{"formula": "Ta in the core of the Σ13 (431)[1̄11] STGB in FCC Cu", "case": "substituting for Cu, 1.02 solute atoms per nm²", "xc": "r2SCAN", "minimum Ta-Cu distance [Å]": 2.57, "Bader charge of the Ta solute [e]": 1.24, "change in grain boundary normal expansion with respect to the clean boundary [Å]": 0.04}